First-principles data

At the r²SCAN+rVV10 level, Ag4TeO5 [C2/c] shows a formation energy from the elements of -0.58 eV per atom.

At the r²SCAN+rVV10 level, CsRbIn2Sb2Te2 [P-1] shows a formation energy from the elements of -0.66 eV per atom.

At the r2SCAN level, Ni2InRuO6 [R3] shows a formation energy from the elements of -1.29 eV per atom.

According to r2SCAN, Ba12LaLu22AgO48 [Pm] has a formation energy from the elements of -3.41 eV per atom.

According to r²SCAN+U, KMoO2 [R-3m] has a formation energy from the elements of -1.92 eV per atom.

At the r2SCAN level, GeSi6C7 [P6_3] shows a formation energy from the elements of -0.20 eV per atom.

According to r²SCAN+rVV10, CsCuZnAl4Ge4S12 [I-4] has a formation energy from the elements of -0.90 eV per atom.

According to r²SCAN+rVV10, LiVSi2N4 [P6_3/mmc] has a formation energy from the elements of -1.13 eV per atom.

According to r2SCAN, KNaBa3Al6O12 [R-3m] has a formation energy from the elements of -3.00 eV per atom.

According to r²SCAN+rVV10, Cu3PTe4 [I-42m] has a formation energy from the elements of -0.02 eV per atom.

According to r²SCAN+rVV10, AuCu3-type LuPd3 has a formation energy from the elements of -0.93 eV per atom.

At the r2SCAN level, Pa2SnO6 [I4/mmm] shows a formation energy from the elements of -3.23 eV per atom.

According to r2SCAN, Y10Pt5Bi [Aea2] has a formation energy from the elements of -1.02 eV per atom.

According to r²SCAN+D4, Ta3S2 [I4/mmm] has a formation energy from the elements of -0.75 eV per atom.

At the r2SCAN level, Ti4NiBi2 [I4/mcm] shows a formation energy from the elements of -0.34 eV per atom.

At the r2SCAN level, Mg4Zn7O11 [R-3m] shows a formation energy from the elements of -2.07 eV per atom.